Calculated properties

Task: estimate the PBEsol result for Ir2PtNiSi4 (Pm, #6) (-3% biaxial strain in the (001) plane).
Answer: a 5.158 angstrom, b lattice parameter 3.387 angstrom, c lattice constant 6.156 angstrom, D_calc 11.59 g/cc, average distance from each atom to its closest neighbor 2.361 angstrom and shortest Si nearest-neighbour distance 2.326 angstrom

Q: What does SevenNet-0 (machine-learned potential) give for MgCd2ZnO4 (R3m, #160)?
A: The E_f is -1.50 eV per atom.